Calculated properties

## In5Pd4Ir (space group #65)
r2SCAN results
remark: with spin-orbit coupling
energy above competing phases: 37 meV/atom

## BiTa4Na (space group #129)
r2SCAN results
remark: with spin-orbit coupling
energy above competing phases: 118 meV/atom

## Ti2Au2AgLiO6 (space group #12)
r2SCAN results
energy above competing phases: 18 meV/atom
cohesive energy: 5.16 eV/atom

## Hf8YCaC3N7 (space group #10)
r2SCAN results
energy above competing phases: 5 meV/atom

## Cs6Tl2YTe4F23 (space group P2/m)
r²SCAN+rVV10 results
energy above competing phases: 114 meV/atom

## Pd8Ba8O23 (space group #2)
r2SCAN results
energy above competing phases: 31 meV/atom
cohesive energy: 4.59 eV/atom

## TlSbO3 (space group #227)
r²SCAN+rVV10 results
remark: with spin-orbit coupling
energy above competing phases: 51 meV/atom

## FeZnYBaO5 (space group #99)
HSE06 results
energy above competing phases: 60 meV/atom

## Ba7Sr6HgO28 (space group #2)
r2SCAN results
energy above competing phases: 48 meV/atom

## BeAl2O4 (space group Pnma)
r2SCAN results
energy above competing phases: -17 meV/atom

## TlBaCaY(C2O4)4·8H2O (space group #82)
r²SCAN+rVV10 results
energy above competing phases: 37 meV/atom

## Ti(SO4)(OH)2 (space group P21/c)
r2SCAN results
energy above competing phases: 49 meV/atom